Calculated properties

- elementary step CH₃CH(CH₃)OH* → CH₃C(CH₃)OH* + H* over Ru(0001) in the presence of 1.3 adsorbed PhEt molecules per nm², 1.59 nm² cell, PhEt: ethylbenzene: harmonic transition-state theory on r²SCAN+rVV10//rev-vdW-DF2 (remark: the same calculation in rev-vdW-DF2 missed its lab check on clean surfaces' barriers; any barrier to entering the layer is left out; may be too fast, as any rise to the separated fragments isn't counted) log10 of the probability of reaction per impinging gas molecule at 300 °C, provided the layer does not block it -1.4
- amorphous In-Ga-Zn oxide (In:Ga:Zn = 1:2:1), H atom (neighbours Zn at 1.66 Å (which has 3 O), In at 1.87 Å (5 O); nearest O at 2.69 and 2.70 Å) at an O vacancy holding one H (charge +1; as H on metal; the missing O was bonded to 1 In and 2 Zn; nearest metals Zn at 1.9 Å, In at 1.9 Å, Zn at 1.9 Å, Ga at 3.5 Å and Ga at 3.7 Å): HSE06 on r²SCAN geometries (remark: such values missed their lab check, which had only other elements; a learned potential made the glass; includes a lasting rearrangement of the glass) nuclear quadrupole coupling constant C_Q of ²H 0.077 MHz, quadrupolar asymmetry 0.09
- unpassivated Ge(100) reconstructed into asymmetric dimers with p(2×2) periodicity, band of the skeletal bend at N bonded to two C, Ge and Hf (mixed with the Ge-N stretch of N bonded to two C, Ge and Hf; skeletal bend at Hf bonded to two Ge and three N; one mode per cell) at the reacting site after the step Hf(NMe2)4 → Hf(NMe2)3* + NMe2*, in-plane cell area of 1.3 nm²: rev-vdW-DF2 (remark: not checked against measurements; the product may have lower forms) absolute IR intensity A per cell (E-field perpendicular to the surface) 2.9 km/mol
- AlN (P6₃mc, #186), ordered alloy formed by replacing 1 out of every 8 Al atoms with C, wurtzite-derived Al₇CN₈ supercell, neutral, Cm, under [0001] uniaxial tension, remaining stresses fully relaxed: DFT-r2SCAN (remark: the cell distorts with no load, and only one orientation of that was followed) E_strain at tensile strain ε = 12.8% 153.0 meV per atom, E_strain at tensile strain ε = 13.1% 158.7 meV per atom, E_strain at tensile strain ε = 13.4% 164.7 meV per atom, E_strain at tensile strain ε = 13.8% 170.6 meV per atom
- baddeleyite (ZrO₂), Se replacing O (Se_{O}), charge -1, spin 1/2, on the O site with 3 Zr at a mean 2.09 Å, about C1 symmetry, nucleus: Zr with 7 O at 2.04 to 2.34 Å and 1 Se at 3.42 Å, 4.03 Å from the atom with the most spin: DFT-HSE06 (remark: hardly checked against measurements for such a metal; the orbital term is left out, and may be large; the isotropic part lacks core polarization) ⁹¹Zr dipolar hyperfine term T (A∥ = a_iso + 2T) 0.86 MHz
- reaction NH* → H* + N* on Al/Co-terminated CoAl(110) precovered with 6.6 AlCl per nm², in-plane cell area 0.91 nm²: RPBE//rev-vdW-DF2 (remark: the barrier may be too high, as the path starts above the reactants' lowest state; the layer rearranges into a higher form than its reference, and a lower one may exist) barrier height from the adsorbed reactant to the transition state 1.72 eV, Ea of the reverse step, with the products adsorbed apart as the reference 1.52 eV, change in apparent activation energy relative to the clean surface, both measured from the gas phase 0.68 eV
- perovskite SrTiO₃:Nd,Al (3 Nd_Sr + 3 Al_Ti per 8 f.u.), one special quasirandom structure, stress-free, space group P1, pseudo-cubic axes ordered a ≤ b ≤ c: DFT-PBEsol (remark: not checked against measurements) unit-cell edge length a 3.819 angstrom, lattice parameter b 3.827 angstrom, c-axis lattice constant 3.857 angstrom, Vf.u. 56.37 Å^3, average inter-octahedral bond angle at the shared anions 166.3 deg, maximum absolute deviation of the lattice angles α, β, γ from 90° 0.2 deg
- amorphous oxide of In and Ga in the atomic ratio 2:1, In atom (with a share of the trapped electrons; neighbours O at 2.06, 2.11 and 2.13 Å; nearest metal Ga at 2.64 Å; 5.34 Å from the defect) at interstitial H (charge -1; as a hydroxyl; nearest metals In at 2.5 Å, In at 2.7 Å, In at 2.7 Å, In at 2.7 Å and In at 2.8 Å): DFT-r2SCAN (remark: a learned potential made the glass; metals trap two of the electrons, and in HSE06 such forms are almost never as stable as charge +1; includes a lasting rearrangement of the glass) additional s electron count in the atom's sphere compared with its defect-free value 0.11
- amorphous oxide of In and Zn in the atomic ratio 1:5, O atom (bonded to 1 In and 3 Zn; 2.54 Å from the defect) at an O vacancy holding one H (charge -1; as H on metal; the missing O was bonded to 1 In and 3 Zn; nearest metals Zn at 1.7 Å, Zn at 1.9 Å, In at 2.1 Å, Zn at 2.6 Å and Zn at 2.9 Å): LAK on r²SCAN geometries (remark: such values missed their lab check; a learned potential made the glass; it may ionize in a larger cell; metals trap two of the electrons, and in HSE06 such forms are almost never as stable as charge +1) ¹⁷O quadrupole coupling C_Q (eQV_zz/h) 2.20 MHz
- amorphous In-Ga-Zn oxide (In:Ga:Zn = 1:3:6), O atom (bonded to 1 Ga and 3 Zn at 1.86 to 2.08 Å), defect-free, quenched sample 6: LAK on r²SCAN geometries (remark: such values missed their lab check; a learned potential made the glass) ¹⁷O quadrupole coupling C_Q (eQV_zz/h) -2.99 MHz
- amorphous oxide of Ga and Zn in the atomic ratio 5:1, O atom (bonded to 2 Ga and 1 Zn; 3.14 Å from the defect) at interstitial H (charge -1; as H on metal; nearest metals Ga at 1.6 Å, Ga at 1.7 Å, Ga at 2.8 Å, Ga at 3.0 Å and Ga at 3.1 Å): LAK on r²SCAN geometries (remark: such values missed their lab check; a learned potential made the glass; usually not the lowest form at this charge) ¹⁷O quadrupole coupling C_Q (eQV_zz/h) 5.78 MHz
- α-cristobalite SiO₂(101) with a single-silanol density of 4.9 nm⁻², band of the Si-O stretch of O bonded to Hf and Si (mixed with the Hf-O stretch of O bonded to Hf and Si; one mode per cell) at the reacting site after the step Hf-O-H* + AlMe3 → Hf-O-AlMe2* + CH4 (earlier: HfCl4 binds at O-H and loses Cl as HCl, then H2O replaces the grafted group's Cl with OH, releasing HCl (three times)), in-plane cell area of 1.6 nm²: DFT-PBEsol (remark: such values missed their lab check in r2SCAN+rVV10; the product may have lower forms) ω_harm 1006 cm-1
- hexagonal ZrB₂ (P6/mmm, #191), Ga diffusing by the vacancy mechanism, on the Zr sublattice, in a pair with one Zr vacancy: RPBE on r²SCAN geometries (remark: the same calculation in r2SCAN missed its lab check; may not be converged with the cell's size) Q at fixed vacancy concentration 4.20 eV
- trigonal Ta₂N (P-31m, #162), K diffusing by the vacancy mechanism, on the Ta sublattice, in a pair with one Ta vacancy: DFT-r2SCAN (remark: this method missed its lab check) Q at fixed vacancy concentration 3.53 eV
- zinc-blende SiGe, Se replacing Si (Se_{Si}), an ordered alloy, charge +1, spin 1/2, about Td symmetry, nucleus: Ge with 4 Si at 2.40 Å, 3.78 Å from the atom with the most spin, mean of 12 alike: r²SCAN on HSE06 geometries integrated spin magnetization in the atom's Voronoi volume 0.009 electrons
- amorphous oxide of Ga and Zn in the atomic ratio 1:1, O atom (bonded to 1 Ga and 3 Zn; 3.27 Å from the defect) at an O vacancy holding one H (charge -1; as H on metal; the missing O was bonded to 2 Ga and 1 Zn; nearest metals Zn at 1.7 Å, Ga at 1.7 Å, Ga at 2.1 Å, Zn at 3.4 Å and Ga at 3.5 Å): DFT-r2SCAN (remark: not checked against measurements; a learned potential made the glass; metals trap two of the electrons; without the cell's charged background, about 0.2 eV higher per unit of positive charge; with the core hole its sign may differ) O 1s BE shift (initial state only) vs. mean O BE of the defect-free film 0.42 eV, O 1s binding energy shift without final-state effects, relative to the same atom in the absence of the defect -0.23 eV
- hexagonal Si (P6₃/mmc, #194), hexagonal-diamond structure, in shear on (0001) along [1-100], other stresses relaxed: DFT-PBEsol shear force per unit deformed area at 21% shear strain 7.56 GPa, shear force per unit deformed area at 24.5% shear strain 7.70 GPa, shear force per unit deformed area at 28% shear strain 7.42 GPa
- elementary reaction SiH₃N(CH₃)₂* → SiH₂N(CH₃)₂* + H* on the Si-terminated (111) surface of C54-phase TiSi₂ at a preadsorbed Br coverage of 8.8 nm⁻², in-plane cell area 1.36 nm²: rev-vdW-DF2 (remark: this method missed its lab check on clean surfaces' barriers; the surface itself rearranges; an adsorbed state may be short-lived; it may split as it lands; the layer has a lower arrangement that the search missed; the search may have missed a lower arrangement of the layer; may include a further rebuilding of the surface; the layer is metastable) barrier height from the adsorbed reactant to the transition state 1.39 eV
- hydroxylated anatase TiO2(001), with 4.7 terminal OH per nm², reaction (O)2Ti(OiPr)2* + H2O → (O)2Ti(OH)(OiPr)* + iPrOH (co-reactant's ligand exchange; following O-H* + Ti(OiPr)4 → O-Ti(OiPr)3* + iPrOH and then O-H* + O-Ti(OiPr)3* → (O)2Ti(OiPr)2* + iPrOH; the grafted Ti is bonded to two O of the surface), 1.28 nm² cell: r²SCAN+rVV10 (remark: this method missed its lab check on barriers) Ea from the adsorbed state 0.39 eV, transition-state energy relative to the separated reactants -0.32 eV, Ea,rev (from adsorbed products) 0.17 eV, energetic span of the reaction path, desorption included (largest rise from any state to a later one) 1.01 eV
- amorphous In-Ga-Zn oxide (In:Ga:Zn = 1:4:1), O atom (bonded to 3 Ga at 1.88 to 2.00 Å), defect-free, quenched sample 4: LAK on r²SCAN geometries (remark: such values missed their lab check; a learned potential made the glass; the sign means little, as η is near 1) ¹⁷O quadrupole coupling C_Q (eQV_zz/h) -2.94 MHz
- alpha-Al2O3 (R-3c), Ga on Al's site next to a vacancy of O, charge +1, spin 1/2, about C1 symmetry: DD-PBE0 on HSE06 geometries (remark: this charge is never the stable one) N↑ − N↓ summed over all Al atoms 0.31 electrons, N↑ − N↓ summed over all Ga atoms 0.33 electrons, N↑ − N↓ summed over all O atoms 0.36 electrons
- single Ta adatom on free-standing pristine monolayer 1H-WSe₂ under 2% biaxial tensile strain: RPBE on r²SCAN+rVV10 geometries (remark: the same calculation in r2SCAN+rVV10 missed its lab check; the top is a crossing of two electronic states) ETS − E_free atom for penetration through the sheet -0.99 eV
- clean Ni(111) single-crystal surface, ordered monolayer of the carboxylic acid C5H10O2 (R-COOH → RCOO* + ½ H2, R = butyl), 4.81 molecules per square nanometre, with 1 in the computational cell: r²SCAN+rVV10 on rev-vdW-DF2 geometries (remark: this kind of calculation missed its lab check; such changes were mostly too negative) work function shift relative to the uncoated surface -1.45 eV
- wurtzite BeO (P63mc), B on Be's site next to B on Be's site, charge 0, C1 symmetry, local vibrational mode: the highest of 2, mainly a stretch of O-B: DFT-r2SCAN (remark: its lab check passed, but had no case like this) harmonic isotope shift for ¹¹B → ¹⁰B at both B atoms of the defect 37.0 cm-1, Δω_harm (¹⁶O → ¹⁸O at an O site 1.40 Å from the defect B) -19.2 cm-1
- reaction SnCl₂ + (CH₃)₂NNH₂ → Sn(CH₃N(CH₃)NH)Cl + HCl in the gas phase: PBE0-D3(BJ)//ωB97X-D3(BJ) enthalpy of reaction at 298 K 72.1 kJ/mol
- 4H-SiC, B replacing C next to Ga replacing Si (B_{C}–Ga_{Si}), 4H polytype, charge -1, spin 1/2, on the hexagonal site of Si and the quasi-cubic site of C, about Cs symmetry, nucleus: Si with 3 C at 1.89 to 1.90 Å and 1 B at 1.91 Å, 1.91 Å from the atom with the most spin: DD-PBE0 on HSE06 geometries integrated spin magnetization in the atom's Voronoi volume 0.012 electrons
- Ge–O bond-breaking reaction in aqueous OH⁻ etching of SiGe oxide, modeled by the Ge(OH)₃-OSiH₃ cluster, associative attack at 1 molar etchant, with 6 more water molecules included explicitly: ωB97M-V/C-PCM//B3LYP-D4 (remark: this method missed its lab check) ΔG‡(25 °C, largest rise from reactants or any earlier minimum) 34.9 kJ/mol, log10(k_Eyring/s⁻¹) per bond at 25 °C with 1 mol/L etchant 6.7
- amorphous In-Ga-Zn oxide (In:Ga:Zn = 2:1:2), Ga atom (bonded to 4 O; 3.94 Å from the defect) at an O vacancy holding one H (charge +1; as H on metal; the missing O was bonded to 2 In and 1 Zn; nearest metals In at 2.0 Å, Zn at 2.1 Å, In at 2.1 Å, Zn at 2.9 Å and Ga at 3.6 Å): HSE06 on r²SCAN geometries (remark: such values missed their lab check; a learned potential made the glass) ⁷¹Ga quadrupolar coupling constant C_Q -18.3 MHz
- bare Cu(111), surface Cu atom (bonded to 9 Cu, and to Si and Br of the adsorbate; 0.1 Å above the adsorbate-free surface's top heavy atom) beside reacted SiH2Br2 (split into BrH2Si (on Cu) and Br (on Cu)), coverage 1.14 per nm²: RPBE ΔSCF on r²SCAN+rVV10 geometries (remark: its lab check passed, but had no case like this; other products may be lower) EB(Cu 2p3/2) (EF = 0, calibrated to one experimental line) 932.81 eV, Cu 2p3/2 core-level shift with respect to the substrate line 0.00 eV
- zinc-blende InP (F-43m), C on P's site next to a vacancy of P, charge 0, C1 symmetry, local vibrational mode: the 2nd highest of 3: DFT-r2SCAN Δω_harm (¹²C→¹³C at defect C) -19.8 cm-1
- amorphous In-Zn oxide (In:Zn = 1:2), O atom (bonded to 2 In and 2 Zn; 3.46 Å from the defect) at an O vacancy holding one H (charge +1; as H on metal; the missing O was bonded to 2 In and 1 Zn; nearest metals Zn at 1.8 Å, In at 2.0 Å, In at 2.3 Å, In at 3.2 Å and Zn at 3.5 Å): DFT-r2SCAN (remark: such values missed their lab check; a learned potential made the glass) ¹⁷O quadrupole coupling C_Q (eQV_zz/h) 1.74 MHz, quadrupolar asymmetry 0.75
- gaseous ZnCl2, name: zinc dichloride: G0W0@ωB97X-D3(BJ)//ωB97X-D3(BJ) EB of occupied level 1 (numbered from the HOMO, degenerate levels grouped) 11.9 eV